| compound | system | theory | remark | result |
|---|---|---|---|---|
| amorphous In-Zn-O with In:Zn = 1:3 | Zn atom (neighbours O at 1.86, 1.89 and 1.94 Å; nearest metal Zn at 3.04 Å; 2.13 Å from the defect) at an O vacancy (charge +2; the missing O was bonded to 1 In and 3 Zn; nearest metals Zn at 2.1 Å, Zn at 2.1 Å, In at 2.5 Å, Zn at 2.8 Å and In at 3.3 Å) | HSE06 on r²SCAN geometries | such values missed their lab check; a learned potential made the glass | quadrupole coupling C_Q of ⁶⁷Zn 53.4 MHz; field-gradient asymmetry η 0.44 |
| free-standing fluorite (Fm-3m) CeO2(110) slab with 8 cation layers | +2% equibiaxial strain, adsorbate-free | r²SCAN+rVV10 | not checked against measurements | surface energy (mean of both faces, relative to the equally strained crystal) 1.43 J/m2; energy relative to the bulk cubic (fluorite, Fm-3m) phase without strain 512.6 meV per cation; energy of the equally strained crystal that it was cut from relative to the bulk cubic (fluorite, Fm-3m) phase without strain 28.9 meV per cation; magnitude of the difference between its faces' vacuum levels 0.00 eV |